Computed values

parallel bilayer of GaS on H-MoTe2 midway between AbA BccB and AbA CaaC stacking, sites lettered from the bottom, anions in capitals, strained to a common lattice / rev-vdW-DF2 (remark: not checked against measurements; sensitive to the choice of valence shells) / energy relative to AbA BccB stacking 21.54 meV per unit cell / d$_{int}$ (distance between the layers' facing atomic planes) 3.433 Å